{"formula": "α-In2Se3 bilayer whose upper layer (4-fold side up) shifts laterally from BaCcB to CbAaC over an AbBcA lower layer (4-fold side down)", "case": "at +4% biaxial strain, sites lettered from the bottom, anions in capitals", "xc": "r²SCAN+rVV10", "remark": "not checked against measurements; a change to the β form may be easier than sliding", "sliding barrier [meV per unit cell]": 29.53, "sliding barrier per area [meV/Å²]": 1.943}
{"formula": "bilayer of α-In2Se3-type Ga2Se3 (fourfold side down) sliding from AbBcA BcCaB to AbBcA CaAbC stacking", "case": "sites lettered from the bottom, anions in capitals", "xc": "rev-vdW-DF2", "remark": "not checked against measurements; rough, as the gap is nearly or fully closed; sensitive to the choice of valence shells; a change to the β form may be easier than sliding", "sliding barrier (out of AbBcA BcCaB stacking) [meV per unit cell]": 22.04, "sliding barrier per area (out of AbBcA BcCaB stacking) [meV/Å²]": 1.755, "sliding barrier (out of AbBcA CaAbC stacking) [meV per unit cell]": 12.24}
{"formula": "stack of two identically oriented WS2 monolayers gliding from the AbA BcB to the AbA CaC arrangement", "case": "under a vertical pressure of 1 GPa, sites lettered from the bottom, anions in capitals", "xc": "rev-vdW-DF2", "remark": "not checked against measurements; sensitive to the choice of valence shells", "sliding barrier [meV per unit cell]": 21.31, "sliding barrier per area [meV/Å²]": 2.448, "peak interlayer shear stress [MPa]": 676}
{"formula": "a parallel bilayer of BN sliding from Ab Bc to Ab Ca stacking", "case": "under a vertical pressure of 2 GPa, sites lettered from the bottom, anions in capitals", "xc": "rev-vdW-DF2", "remark": "not checked against measurements; sensitive to the choice of valence shells", "sliding barrier [meV per unit cell]": 6.67, "sliding barrier per area [meV/Å²]": 1.224, "peak interlayer shear stress [MPa]": 420}